Simulation summary

C6H7ClO4S (P212121)
functional: r2SCAN+rVV10 shifted to the HSE06 gap
n_∞: 1.66
high-frequency dielectric constant: 2.75
n(589 nm): 1.68
zero-frequency electronic birefringence Δn(0): 0.113
birefringence Δn at 589 nm: 0.128
Abbe number V_d: 48

rubidium manganese thorium selenide RbMnThSe3 (#63)
functional: r2SCAN+rVV10
shortest Mn–Se bond length: 2.51 angstrom
shortest Th–Se bond length: 2.91 angstrom
shortest Rb–Se bond length: 3.42 angstrom

orthorhombic dimanganese boride (#70)
functional: r²SCAN
distance between nearest boron atoms: 2.09 angstrom
shortest Mn–B bond length: 2.17 angstrom

Ag2HgSnSeS3 (#8)
functional: r2SCAN+rVV10
effective mass of electrons: 0.08 m₀

rubidium potassium silver antimonide Rb3KAg2Sb2 (#6)
functional: r2SCAN+rVV10
bulk elastic modulus: 19 GPa

magnesium nickel iridium carbide MgNi2IrC (#123)
functional: r²SCAN
N(E_F): 0.32 per eV per atom

Sr-Ag-Ga compound SrAgGa6 (#123)
functional: r²SCAN
average Bader volume of Sr: 19.6 Å³
average Bader volume of Ag: 20.1 Å³
average Bader volume of Ga: 20.4 Å³

sodium neptunium fluoride Na3NpF7 (#8)
functional: r²SCAN
Np spin moment magnitude (with SOC): 2.44 μ_B
net spin magnetic moment including spin–orbit interaction: 2.86 μB per formula unit

Ca-Ag-Al compound Ca2Ag3Al (#194)
functional: r²SCAN
interband contribution to ε_2 at 0.5 eV: 113
interband contribution to ε_2 at 0.75 eV: 76
interband contribution to ε_2 at 1 eV: 41
interband contribution to ε_2 at 1.25 eV: 24
interband contribution to ε_2 at 1.5 eV: 15
interband contribution to ε_2 at 2 eV: 14

Mg-Cu-Ag compound Mg8CuAg2 (#12)
functional: r²SCAN
average QTAIM charge of Mg: 1.36 e
average QTAIM charge of Cu: -3.77 e
average QTAIM charge of Ag: -3.57 e

V-Mo-Fe compound V6MoFe5 (#71)
functional: r²SCAN
bare plasma frequency ω_pl: 3.69 eV
Fermi-surface rms average of v_F: 2.92 ×10⁵ m/s
interconnect figure of merit ρλ: 11.4 ×10⁻¹⁶ Ω m²
lowest plasma frequency ω_p: 3.51 eV
ħω_p (max): 3.85 eV
ρ × λ (best axis): 10.5 ×10⁻¹⁶ Ω m²

rubidium sodium rhenium oxide Rb3Na2ReO6 (#12)
functional: r2SCAN shifted to the HSE06 gap
RI at 589 nm (vibration direction 32° from a): 1.94
index of refraction for b-polarized light (589 nm): 1.97
589 nm refractive index for polarization 47° off the c-axis: 1.97